compound, space group, case, functional, energy of hydrolysis to HI [eV per H₂O]
antimony telluroiodide (SbTeI), R3m, anion: I, r2SCAN+rVV10, 1.13